We ran HSE06 hybrid DFT on the point defect Mn_Ta in C14 Co2Ta (1 out of 12) and found that its DOS near E_F (about ±0.4 eV) is 0.406 states/eV per atom, its spin polarization ratio near the Fermi energy is 13.45 %, its total spin magnetic moment of the cell is 58.69 Bohr magnetons and its largest local spin magnetic moment μ_spin is 4.158 Bohr magnetons.
When cubic CsO6Te2 (No. 227) is calculated with PBEsol+D3(BJ), the DOS near E_F (about ±0.4 eV) is 0.062 states/eV per atom.
We ran DFT (PBEsol) on a neutral Pt vacancy (site 2 of 5) in HfMn3Pt12 (P4/mmm) (32-atom cell) and found that its DOS near E_F (about ±0.4 eV) is 0.764 states/eV per atom, its spin polarization ratio near the Fermi energy is 29.53 % and its largest local spin magnetic moment μ_spin is 3.855 Bohr magnetons.
We ran mBEEF on the point defect V_Sc[0] (next to 6 Al, 2 In and 6 Sc) in orthorhombic Al5InSc6 (No. 71) (supercell of 24 atoms) and found that its DOS near E_F (about ±0.4 eV) is 0.547 states/eV per atom.
When Nb3Rh (Pm-3n) is calculated with BEEF-vdW, the DOS near E_F (about ±0.4 eV) is 0.951 states/eV per atom.
When Hf substituting for Mg (11-fold site) in Mg9Si5 (P63/m) (1 in 18) is calculated with HSE06 hybrid DFT, the DOS near E_F (about ±0.4 eV) is 0.212 states/eV per atom.
We ran DFT (PBEsol) on rhombohedral NiO2Te (No. 166) and found that its DOS near E_F (about ±0.4 eV) is 0.550 states/eV per atom and its largest local spin magnetic moment μ_spin is 1.249 Bohr magnetons.
We ran mBEEF on Sc7Cl12 (R-3) and found that its DOS near E_F (about ±0.4 eV) is 0.719 states/eV per atom.